DFT results

Task: estimate the r²SCAN+rVV10//rev-vdW-DF2 result for the reaction NHN* → NH* + N* on Ir(211) (remark: the same calculation in rev-vdW-DF2 missed its lab check).
Answer: barrier height from the adsorbed reactant to the transition state 0.53 eV

Task: estimate the r²SCAN+rVV10//rev-vdW-DF2 result for HCHO(a) → HCO(a) + H(a) on the Rh(111) facet (remark: the same calculation in rev-vdW-DF2 missed its lab check; the slab's lower magnetic state isn't used).
Answer: barrier height from the adsorbed reactant to the transition state 0.11 eV and transition-state level on the energy profile, with the gas-phase reactant as zero -1.29 eV

Task: estimate the optB88-vdW//rev-vdW-DF2 result for CH3C(O)2CHC(CH)O(a) → CH3C(O)2CHC(C)O(a) + H(a) on the Mo(110) facet (remark: the same calculation in rev-vdW-DF2 missed its lab check).
Answer: barrier height from the adsorbed reactant to the transition state 0.89 eV

Q: What does optB88-vdW//rev-vdW-DF2 give for the reaction Ru(C2H5)Cp(CO)2* → Ru(C2H5)(CO)2* + (Cp)* on Ru(0001) precovered with 7.5 H per nm² (1.59 nm² cell) (remark: the same calculation in rev-vdW-DF2 missed its lab check on clean surfaces' barriers; DFT didn't follow the whole path)?
A: The barrier height from the adsorbed reactant to the transition state is 0.56 eV and the transition-state level on the energy profile, with the gas-phase reactant as zero is -1.89 eV.